compound	symmetry	case	method	remark	result	expt.
Fe3Ni2 intermetallic	P4/mmm, No. 123	-	LDA	-	density of states within about 0.2 eV of the Fermi energy 0.824 states/eV per atom; degree of spin polarisation around E_F -13.35 %; maximum local spin moment 2.493 Bohr magnetons	Fe0.6Ni0.4 (alloy, Fm-3m): ordered moment 2.44 μB (polycrystal, for Fe, 298 K, disordered, neutron scattering)
A15 Mo3Pt	Pm-3n	at 5 GPa	r2SCAN	-	density of states within about 0.2 eV of the Fermi energy 0.997 states/eV per atom	-
Rh3Sn4 intermetallic	R-3m, No. 166	-	PBEsol	-	density of states within about 0.2 eV of the Fermi energy 0.782 states/eV per atom	-
Mn2CoSi	F-43m	-	rev-vdW-DF2+SOC	doubtful	density of states within about 0.2 eV of the Fermi energy 0.798 states/eV per atom; maximum local spin moment 2.848 Bohr magnetons; highest atom-resolved orbital moment m_L in absolute value 0.036 Bohr magnetons	-
Ti3Ni2Al intermetallic	P4/mmm, No. 123	-	HSE06	-	density of states within about 0.2 eV of the Fermi energy 0.682 states/eV per atom	-
TaTi3C2Al2	Pmm2	-	r2SCAN	-	density of states within about 0.2 eV of the Fermi energy 0.691 states/eV per atom	-
Cu3AsTe4	I-42m, No. 121	+1.5% shear strain between [110] and [001]	HSE06	-	density of states within about 0.2 eV of the Fermi energy 0.129 states/eV per atom	-
Ta2GaC MAX phase	P63/mmc, No. 194	+2% biaxial strain in the (0001) plane	GAM	-	density of states within about 0.2 eV of the Fermi energy 0.360 states/eV per atom; ΔE vs. the undeformed cell 12.37 meV per atom; mean biaxial stress (tension positive) 6.909 GPa	-
Nb5Au intermetallic	C2/m, No. 12	-	PBEsol	-	density of states within about 0.2 eV of the Fermi energy 0.937 states/eV per atom	-
epsilon-NbN	-	at 6 GPa	PBEsol	-	density of states within about 0.2 eV of the Fermi energy 0.540 states/eV per atom	-
aluminum titanium niobium nitride AlTi2NbN4	R3m, No. 160	-	TASK	-	density of states within about 0.2 eV of the Fermi energy 0.269 states/eV per atom	-
Nb3WMo3	Fmm2	-1.5% uniaxial strain along [010]	r2SCAN	-	density of states within about 0.2 eV of the Fermi energy 0.574 states/eV per atom; ΔE vs. the undeformed cell 2.611 meV per atom; uniaxial stress (tension positive) -3.479 GPa	-